Calculated properties

CdHg2ZnO4 (space group No. 65) / PBEsol / DOS within ~0.2 eV of EF 0.169 states/eV per atom
Au3Sn (space group No. 225) / LDA / DOS within ~0.2 eV of EF 0.208 states/eV per atom / ⟨vF⟩ 11.07 10⁵ m/s